Computed values

According to DFT (r2SCAN), Ir3 Os3 Re1 (space group R3m, #160) has a formation energy of -0.1 eV per atom.
At the r2SCAN+rVV10 level, Al1 As2 Ca1 Na1 (space group Cmc21, #36) shows a formation energy of -0.9 eV per atom.